First-principles data

interstitial O near the SiO2 interfaces with the +c and −c polar faces of 4H-SiC (interface model 3), SiO2/4H-SiC interface 1 (Si face, (0001)), 5.6 Å into the 4H-SiC, bonded to 1 C and 2 Si for q = +2, to 4 Si for q = -2
functional: hybrid DFT (HSE06)
remark: one site in one model; a charge may be bound only by the small cell; this method missed its lab check
isotropic HFCC (29Si) of the atom with the largest spin population, charge state -1: -103.9 MHz

a Si vacancy near the interface of SiO2 on Si(001) (model 3), 0.5 Å into the Si from interface 1, at a site bonded to 4 Si
functional: hybrid DFT (HSE06)
remark: one site in one model; this method missed its lab check
isotropic HFCC (29Si) of the atom with the largest spin population, charge state -1: -389.8 MHz